Calculated properties

Within r2SCAN, Cd5ZnS3Se3 (space group P3m1) (+1% biaxial strain in the (0001) plane) is found to have a cell parameter a of 4.226 Å, a cell length c of 20.50 Å, a theoretical density of 5.030 g cm⁻³, a mean NN distance of 2.538 Å, a shortest Cd nearest-neighbour distance of 2.544 Å and a largest Cd–ligand distance in the first coordination shell of 2.660 Å. CsRb3Se6 (space group Cm) (-1.5% biaxial strain in the (001) plane) was studied in PBEsol, where its cell parameter a equals 10.86 Å, its b equals 7.581 Å, its cell length c equals 7.914 Å, its theoretical density equals 4.398 g cm⁻³, its mean NN distance equals 2.811 Å and its shortest Rb nearest-neighbour distance equals 3.357 Å. A two-dimensional (2D) nanosheet of Pt₂Sn₂S₄Te₃Se (+1.5% uniaxial strain along the shortest lattice vector) was studied in PBEsol, where its cell parameter a equals 7.487 Å, its b equals 13.03 Å, its mean NN distance equals 2.519 Å, its height difference Δz between the highest and lowest atoms equals 3.571 Å, its shortest Te nearest-neighbour distance equals 2.659 Å and its largest Te–ligand distance in the first coordination shell equals 2.888 Å. Within PBE, K2MgCrF6 (space group I4/mmm) (at 5 GPa) is found to have a cell parameter a of 5.583 Å, a cell length c of 8.546 Å, a theoretical density of 3.347 g cm⁻³, a mean NN distance of 2.131 Å, a shortest Mg nearest-neighbour distance of 1.948 Å and a largest Mg–ligand distance in the first coordination shell of 1.975 Å. Within PBE, Bi₂La (space group Cmce) is found to have a cell parameter a of 6.588 Å, a b of 6.494 Å, a cell length c of 18.84 Å, a theoretical density of 9.176 g cm⁻³ and a mean NN distance of 3.210 Å. layered hexagonal aluminum nitride (-2.4% uniaxial deformation along [0001]) was studied in PBE, where its cell parameter a equals 3.333 Å, its cell length c equals 4.087 Å, its theoretical density equals 3.462 g cm⁻³, its mean NN distance equals 1.925 Å, its shortest N nearest-neighbour distance equals 1.925 Å and its largest N–ligand distance in the first coordination shell equals 2.043 Å. In the lab, unstrained AlN (hexagonal, P63mc) shows a density of 3.255 g/cm³ (298 K). Within PBEsol, ZrTiSiGe (space group Pm) (+0.8% uniaxial strain along [010]) is found to have a cell parameter a of 5.192 Å, a b of 3.754 Å, a cell length c of 13.56 Å, a theoretical density of 6.027 g cm⁻³, a mean NN distance of 2.566 Å and a shortest Ti nearest-neighbour distance of 2.573 Å. Within PBE, magnesium orthogermanate (space group P3̄m1) (under biaxial strain of -0.5% in the (0001) plane) is found to have a cell parameter a of 6.035 Å, a cell length c of 5.002 Å, a theoretical density of 3.899 g cm⁻³, a mean NN distance of 1.869 Å, a shortest Mg nearest-neighbour distance of 2.039 Å and a largest Mg–ligand distance in the first coordination shell of 2.221 Å. In the lab, unstrained Mg2GeO4 (olivine, Pnma) shows a density of 4.029 g/cm³ (single crystal, 298 K).